Simulation summary

When La,Al-codoped polar orthorhombic (Pca2_1) ZrO2 with La on 6.25% and Al on 6.25% of the cation sites and compensating vacancies on 3.12% of the O sites (fully relaxed at zero stress, one Zr28La2Al2O62 special quasirandom structure, uniform switching path that exchanges the polar and spacer layers) is calculated with r2SCAN+rVV10 (remark: the polar phase is strongly distorted; includes an atom's hop to another site), the mean distance moved by the anions relative to the cations is 0.474 Å and the path-averaged Z* per anion is -1.96 e.
When Al,Sc-codoped polar orthorhombic (Pca2_1) HfO2 with Al on 3.12% and Sc on 3.12% of the cation sites and compensating vacancies on 1.56% of the O sites (stress-free, single Hf30AlScO63 special quasirandom structure, collective polarization reversal through the Pbcm intermediate with oxygen crossing the cation planes) is calculated with r2SCAN+rVV10, the mean distance moved by the anions relative to the cations is 0.744 Å and the path-averaged Z* per anion is -2.04 e.
We ran r2SCAN+rVV10 on Pca2₁ Hf0.5Zr0.5O2 with 6.25% Ce on the cation sites (film orientation (111), biaxial strain +2%, one Hf15Zr15Ce2O64 SQS, switching path: uniform, polar ↔ spacer layer swap) and found that its mean distance moved by the anions relative to the cations is 0.519 Å and its path-averaged Z* per anion is -1.94 e.
We ran r2SCAN+rVV10 on wurtzite-type Al0.67Sc0.33N with lanthanum substituted on 8.33% of the cation sites (Al28Sc16La4N48 SQS (one configuration), (0001) film strained biaxially by 0%, homogeneous +P to -P or reverse switching through the layered hexagonal structure) and found that its mean distance moved by the anions relative to the cations is 1.065 Å and its path-averaged Z* per anion is -2.99 e.
We ran r2SCAN+rVV10 on Pca2₁ HfO2 with 6.25% Ce on the cation sites (Hf30Ce2O64 SQS (one configuration), (001) film strained biaxially by -2%, collective polarization reversal, o-t-o path) and found that its mean distance moved by the anions relative to the cations is 0.583 Å and its path-averaged Z* per anion is -2.01 e.
We ran r2SCAN+rVV10 on the noncentrosymmetric orthorhombic Pca2₁ polymorph of ZrO2 (coherent (nucleation-free) switching through Pbcm, oxygen shifting across the cation planes, (001) film, -1% biaxial strain) and found that its mean distance moved by the anions relative to the cations is 0.685 Å and its path-averaged Z* per anion is -1.99 e.
We ran r2SCAN+rVV10 on polar Pca2₁ ZrO2 with cation-site fractions of 6.25% Al and 6.25% Ta (fully relaxed at zero stress, one Zr28Al2Ta2O64 special quasirandom structure, uniform switching path that exchanges the polar and spacer layers) and found that its mean distance moved by the anions relative to the cations is 0.495 Å and its path-averaged Z* per anion is -1.97 e.
When the noncentrosymmetric orthorhombic Pca2₁ polymorph of Hf0.5Zr0.5O2 (Hf16Zr16O64 SQS (one configuration), (111) film strained biaxially by 0%, collective polarization reversal, o-t-o path) is calculated with r2SCAN+rVV10, the mean distance moved by the anions relative to the cations is 0.575 Å and the path-averaged Z* per anion is -1.96 e.
We ran r2SCAN+rVV10 on the noncentrosymmetric orthorhombic Pca2₁ polymorph of HfO2 ((001) thin film, 0% biaxial misfit strain, collective polarization reversal passing through the tetragonal structure) and found that its mean distance moved by the anions relative to the cations is 0.573 Å and its path-averaged Z* per anion is -1.95 e.
We ran r2SCAN+rVV10 on Y,Ti-codoped polar orthorhombic (Pca2_1) HfO2 with Y on 6.25% and Ti on 3.12% of the cation sites and compensating vacancies on 1.56% of the O sites (cell relaxed to zero stress, single Hf29Y2TiO63 SQS, all units switched together via the tetragonal structure) (remark: the tetragonal structure is distorted) and found that its mean distance moved by the anions relative to the cations is 0.534 Å and its path-averaged Z* per anion is -1.95 e.
We ran r2SCAN+rVV10 on oxygen-deficient wurtzite Zn0.67Mg0.33O (2.08% of O sites vacant, no charge compensation) (zero pressure, single Zn32Mg16O47 SQS realization, uniform (no nucleation or domain walls) switching through the layered hexagonal structure) and found that its mean distance moved by the anions relative to the cations is 1.203 Å and its path-averaged Z* per anion is -2.04 e.
When wurtzite-type ZnO with calcium substituted on 50% of the cation sites (zero pressure, single Zn24Ca24O48 SQS realization, uniform (no nucleation or domain walls) switching through the layered hexagonal structure) is calculated with r2SCAN+rVV10, the mean distance moved by the anions relative to the cations is 0.559 Å and the path-averaged Z* per anion is -2.16 e.
When polar Pca2₁ ZrO2 with cation-site fractions of 12.5% In and 12.5% Nb (cell relaxed to zero stress, single Zr24In4Nb4O64 SQS, all units switched together via the tetragonal structure) is calculated with r2SCAN+rVV10, the mean distance moved by the anions relative to the cations is 0.564 Å and the path-averaged Z* per anion is -1.98 e.
We ran r2SCAN+rVV10 on wz-AlN:Mg,Si with 4.17% Mg and 4.17% Si as percentages of all cation sites (zero pressure, single Al44Mg2Si2N48 SQS realization, uniform (no nucleation or domain walls) switching through the layered hexagonal structure) and found that its mean distance moved by the anions relative to the cations is 1.178 Å and its path-averaged Z* per anion is -2.97 e.
When wurtzite Al0.67Sc0.33N with La on 16.7% of the cation sites ((0001) film at -3% biaxial strain, one quasi-random Al24Sc16La8N48 cell, uniform polarization reversal through the layered hexagonal structure) is calculated with r2SCAN+rVV10, the mean distance moved by the anions relative to the cations is 1.231 Å and the path-averaged Z* per anion is -2.91 e.
We ran r2SCAN+rVV10 on Pca2₁ ZrO2 with 6.25% Ti on the cation sites (Zr30Ti2O64 SQS (one configuration), (001) film strained biaxially by -3%, collective polarization reversal, o-t-o path) and found that its mean distance moved by the anions relative to the cations is 0.635 Å and its path-averaged Z* per anion is -2.08 e.
When Pca21 Al:HfO2 (6.25% Al on the cation sublattice, 1.56% compensating V_O on the O sublattice, dopants filling adjacent (001) cation planes in sequence) (Hf30Al2O63 simulation cell under stress-free conditions, homogeneous 180° switching with the roles of the ferroelectric and spacer layers reversed) is calculated with r2SCAN+rVV10, the mean distance moved by the anions relative to the cations is 0.511 Å and the path-averaged Z* per anion is -1.93 e.
We ran r2SCAN+rVV10 on polar orthorhombic (Pca21) Hf0.5Zr0.5O2 with Gd on 6.25% of the cation sites and compensating vacancies on 1.56% of the O sites ((111) film at -3% biaxial strain, one quasi-random Hf15Zr15Gd2O63 cell, uniform polarization reversal with oxygen crossing the cation planes, through Pbcm) and found that its mean distance moved by the anions relative to the cations is 0.637 Å and its path-averaged Z* per anion is -2.03 e.
We ran r2SCAN+rVV10 on Y,Ce-codoped polar orthorhombic (Pca2_1) Hf0.5Zr0.5O2 with Y on 6.25% and Ce on 3.12% of the cation sites and compensating vacancies on 1.56% of the O sites (fully relaxed at zero stress, one Zr15Hf14Y2CeO63 special quasirandom structure, uniform switching path that exchanges the polar and spacer layers) and found that its mean distance moved by the anions relative to the cations is 0.512 Å and its path-averaged Z* per anion is -1.95 e.